formula & space group & method & remark & net magnetic moment [μB/atom] \\
\hline
Ce3Al4Si6 & P-3m1 & DFT (r2SCAN) & the magnetic order is undecided & 0.24 \\
Zr9Re4O3 & P63/mmc & DFT (r2SCAN) & - & 0.00 \\
zinc-blende HgSe & - & DFT (r2SCAN) & - & 0.00 \\
Mg3Al2Se6 & R3 & r²SCAN+rVV10 & - & 0.00 \\
CsVO3 & Pbcm & hybrid DFT (HSE06) & - & 0.00 \\
Hf4BN2 & Cmcm & DFT (r2SCAN) & - & 0.00 \\
La2MoO6 & I-42m & PBE0 & - & 0.00 \\
Sr2Sc2O5 & Ima2 & DFT (r2SCAN) & - & 0.00 \\
Y3Pd4As4 & Immm & DFT (r2SCAN) & - & 0.00 \\
C15 YIr2 & - & DFT (r2SCAN) & - & 0.00 \\
VCrGeC & P-3m1 & DFT (PBEsol) & - & 0.00 \\
CrRh3 & Pm-3m & DFT (r2SCAN) & - & 0.00 \\
FeWO4Cl & P4/nmm & HSE06+D3 & - & 0.00 \\
CuPN2 & I-42d & hybrid DFT (HSE06) & - & 0.00 \\
kesterite Cu2ZnSnS4 & - & HSE06+D3 & - & 0.00 \\
TiSn2O4 & P42/mbc & hybrid DFT (HSE06) & - & 0.00 \\
SrNi4Sn2 & I4/mcm & DFT (r2SCAN) & - & 0.00 \\
Zr8N5 & P-4m2 & DFT (r2SCAN) & - & 0.00 \\
BaGe6N8 & Imm2 & DFT (r2SCAN) & - & 0.00 \\
K2S3O6 & Pnma & DFT (r2SCAN) & - & 0.00 \\
Cs2MnF5 & P4/mmm & r²SCAN+U & - & 0.00 \\
La3RuIn & Pm-3m & DFT (r2SCAN) & - & 0.00 \\
K3Au3Sb2 & R-3m & DFT (PBEsol) & - & 0.00 \\
Ti5B6 & Cmmm & DFT (r2SCAN) & - & 0.00 \\
Sc5Ni2Bi & I4/mcm & DFT (r2SCAN) & the magnetic order is undecided & 0.14 \\
PrMn4Al8 & I4/mmm & DFT (r2SCAN) & 4f moments left out & 0.00 \\
CaRu2As2 & I4/mmm & r²SCAN+rVV10 & - & 0.00 \\
RhCu3H & Imma & DFT (r2SCAN) & - & 0.00 \\
O3-KCrS2 & - & r²SCAN+rVV10 & the magnetic order is undecided & 0.75 \\
LaAl4 & I4/mmm & DFT (r2SCAN) & - & 0.00 \\
AlSbO4 & I-4 & DFT (r2SCAN) & - & 0.00 \\
Y2Hf2N3 & C2/m & DFT (r2SCAN) & - & 0.00 \\